At the HSE06 on r2SCAN geometries level, an H atom (of a hydroxyl; nearest O at 0.972 and 2.18 Å; its O has Ga at 1.88 Å (which has 5 O), Zn at 2.01 Å (5 O)) at interstitial H (charge -1; as a hydroxyl; nearest metals Ga at 2.4 Å, Zn at 2.5 Å, Zn at 2.7 Å, Ga at 3.2 Å and Ga at 3.2 Å) in a-GaZnO (Ga:Zn = 2:1) (remark: such values missed their lab check, which had only other elements; a learned potential made the glass; metals trap two of the electrons) shows a C_Q (e²qQ/h) of ²H of 0.276 MHz and an EFG tensor asymmetry of 0.06. According to r²SCAN, an H atom (neighbours Ga at 1.67 Å (which has 4 O), Zn at 1.76 Å (3 O); nearest O at 2.61 and 2.62 Å) at an O vacancy holding two H (charge 0; as two H on metals; the missing O was bonded to 2 Ga and 1 Zn; nearest metals Ga at 1.8 Å, Zn at 2.0 Å, Zn at 3.0 Å, Zn at 3.1 Å and Ga at 3.2 Å) in a-GaZnO (Ga:Zn = 1:1) (remark: such values missed their lab check, which had only other elements; a learned potential made the glass; includes a lasting rearrangement of the glass) has a C_Q (e²qQ/h) of ²H of 0.078 MHz and an EFG tensor asymmetry of 0.14. At the LAK on r2SCAN geometries level, an H atom (of a hydroxyl; nearest O at 0.984 and 1.99 Å; its O has Ga at 1.90 Å (which has 4 O), Ga at 2.05 Å (5 O)) at interstitial H (charge +1; as a hydroxyl; nearest metals Ga at 2.4 Å, Ga at 2.4 Å, Ga at 2.8 Å, Zn at 3.0 Å and Ga at 3.1 Å) in amorphous In-Ga-Zn oxide (In:Ga:Zn = 1:4:1) (remark: such values missed their lab check, which had only other elements; a learned potential made the glass) shows a C_Q (e²qQ/h) of ²H of 0.236 MHz and an EFG tensor asymmetry of 0.07. According to HSE06 on r2SCAN geometries, an H atom (of a hydroxyl; nearest O at 1.032 and 1.50 Å; its O has Ga at 1.87 Å (which has 4 O), In at 2.26 Å (5 O), In at 2.45 Å (5 O)) at interstitial H (charge -1; as a hydroxyl; nearest metals Ga at 2.3 Å, Ga at 2.4 Å, In at 2.7 Å, In at 2.8 Å and In at 3.0 Å) in amorphous multicomponent oxide with In, Ga and Zn cations in a mole ratio of 2:3:1 (remark: such values missed their lab check, which had only other elements; a learned potential made the glass; metals trap two of the electrons, and in HSE06 such forms are almost never as stable as charge +1; includes a lasting rearrangement of the glass) has a C_Q (e²qQ/h) of ²H of 0.128 MHz and an EFG tensor asymmetry of 0.07. At the LAK on r2SCAN geometries level, an H atom (neighbours Zn at 1.71 Å (which has 3 O), In at 1.83 Å (4 O); nearest O at 2.51 and 2.52 Å) at an O vacancy holding one H (charge -1; as H on metal; the missing O was bonded to 2 In and 2 Zn; nearest metals Zn at 1.8 Å, In at 1.9 Å, In at 1.9 Å, Zn at 2.5 Å and Zn at 3.1 Å) in amorphous multicomponent oxide with In, Ga and Zn cations in a mole ratio of 5:1:6 (remark: such values missed their lab check, which had only other elements; a learned potential made the glass; the structure isn't a minimum in HSE06; metals trap two of the electrons, and in HSE06 such forms are almost never as stable as charge +1) shows a C_Q (e²qQ/h) of ²H of 0.049 MHz and an EFG tensor asymmetry of 0.75. According to HSE06 on r2SCAN geometries, an H atom (neighbours In at 1.87 Å (which has 3 O), In at 2.28 Å (5 O), In at 2.43 Å (5 O); nearest O at 2.59 and 2.70 Å) at an O vacancy holding two H (charge 0; as two H on metals; the missing O was bonded to 4 In; nearest metals In at 1.7 Å, In at 2.4 Å, In at 2.4 Å, In at 2.8 Å and Zn at 3.7 Å) in amorphous In-Zn oxide (In:Zn = 2:1) (remark: such values missed their lab check, which had only other elements; a learned potential made the glass; includes a lasting rearrangement of the glass) has a C_Q (e²qQ/h) of ²H of 0.040 MHz and an EFG tensor asymmetry of 0.15. At the r²SCAN level, an H atom (neighbours Ga at 1.62 Å (which has 4 O), In at 2.40 Å (5 O); nearest O at 2.51 and 2.51 Å) at an O vacancy holding one H (charge +1; as H on metal; the missing O was bonded to 2 In, 1 Ga and 1 Zn; nearest metals Ga at 1.8 Å, Zn at 2.1 Å, In at 2.2 Å, In at 2.5 Å and In at 3.4 Å) in amorphous multicomponent oxide with In, Ga and Zn cations in a mole ratio of 3:2:1 (remark: such values missed their lab check, which had only other elements; a learned potential made the glass) shows a C_Q (e²qQ/h) of ²H of 0.065 MHz and an EFG tensor asymmetry of 0.10. According to r²SCAN, an H atom (of a hydroxyl; nearest O at 0.971 and 2.03 Å; its O has Zn at 2.01 Å (which has 5 O), Zn at 2.01 Å (4 O), Zn at 2.02 Å (4 O)) at interstitial H (charge +1; as a hydroxyl; nearest metals Zn at 2.2 Å, Zn at 2.4 Å, Zn at 2.4 Å, Zn at 2.5 Å and Zn at 3.2 Å) in amorphous multicomponent oxide with In, Ga and Zn cations in a mole ratio of 2:1:3 (remark: such values missed their lab check, which had only other elements; a learned potential made the glass; includes a lasting rearrangement of the glass) has a C_Q (e²qQ/h) of ²H of 0.280 MHz and an EFG tensor asymmetry of 0.02. According to r²SCAN, an H atom (neighbours Ga at 1.56 Å (which has 4 O); nearest O at 2.56 and 2.59 Å) at an O vacancy holding one H (charge -1; as H on metal; the missing O was bonded to 1 In and 2 Ga; nearest metals Ga at 1.6 Å, In at 1.7 Å, Ga at 2.1 Å, Ga at 3.2 Å and Ga at 3.8 Å) in a-InGaO (In:Ga = 1:2) (remark: such values missed their lab check, which had only other elements; a learned potential made the glass; metals trap two of the electrons, and in HSE06 such forms are almost never as stable as charge +1) has a C_Q (e²qQ/h) of ²H of 0.076 MHz and an EFG tensor asymmetry of 0.03. According to r²SCAN, an H atom (of a hydroxyl; nearest O at 0.969 and 2.55 Å; its O has Zn at 2.17 Å (which has 5 O), In at 2.19 Å (5 O), In at 2.34 Å (6 O)) at interstitial H (charge +1; as a hydroxyl; nearest metals Zn at 2.5 Å, In at 2.6 Å, In at 2.6 Å, In at 3.0 Å and Zn at 3.2 Å) in a-InZnO (In:Zn = 5:1) (remark: such values missed their lab check, which had only other elements; a learned potential made the glass) has a C_Q (e²qQ/h) of ²H of 0.299 MHz and an EFG tensor asymmetry of 0.03. According to LAK on r2SCAN geometries, an H atom (neighbours Ga at 1.59 Å (which has 3 O); nearest O at 2.61 and 2.66 Å) at an O vacancy holding two H (charge +2; as one H on metal and a hydroxyl; the missing O was bonded to 1 In and 2 Ga; nearest metals Ga at 2.0 Å, Ga at 2.1 Å, In at 2.4 Å, In at 3.0 Å and Ga at 3.7 Å) in amorphous In-Ga oxide (In:Ga = 2:1) (remark: such values missed their lab check, which had only other elements; a learned potential made the glass) has a C_Q (e²qQ/h) of ²H of 0.074 MHz and an EFG tensor asymmetry of 0.17.